Computed values

[r2SCAN+rVV10 on rev-vdW-DF2 geometries] unmodified copper (111), ordered monolayer of the phosphonic acid C12H27O3P (R-PO(OH)2 → RPO3* + H2, R = dodecyl), packing density 5.21 molecules/nm², 2 per supercell (remark: this kind of calculation missed its lab check; such changes were mostly too negative; includes a rearrangement of the surface; without spin, though the layer may be magnetic): ΔWF upon coating = -0.59 eV
[rev-vdW-DF2] (-111) face of bare monoclinic HfO2, ordered monolayer of the carboxylic acid C7H6O2 (R-COOH → RCOO* + H*, R = phenyl, H* on a surface anion), packing density 4.58 molecules/nm², 2 per supercell (remark: this kind of calculation missed its lab check; such changes were mostly too negative): change in work function after coating, taken as the vacuum-level step with band bending neglected = -2.05 eV
[rev-vdW-DF2] clean α-Al2O3(0001) surface, ordered monolayer of the amine C6H7N (R-NH2 → RNH2*, R = phenyl), packing density 2.56 molecules/nm², 1 per supercell (remark: this kind of calculation missed its lab check; such changes were mostly too negative): change in work function after coating, taken as the vacuum-level step with band bending neglected = -1.24 eV